Calculated properties

CrZn2Te3 [Imm2] by DFT (PBE) → volume per atom 29.9 Å^3/atom
CoFeNi [I4mm, no. 107] by DFT (PBEsol) → volume per atom 10.6 Å^3/atom
Ge4SSe2Te [Pm], +3.6% uniaxial strain along [100], other dimensions held by PBE0@PBE (remark: doubtful: the k-points may have missed a band edge, or a crossing of bands) → computed smallest direct gap 1.917 eV
CPTiW [R3m, no. 160] by WC → average DOS within approximately ±0.2 eV of the Fermi level 0.524 states/eV per atom, Fermi-surface average of vF 3.914 10⁵ m/s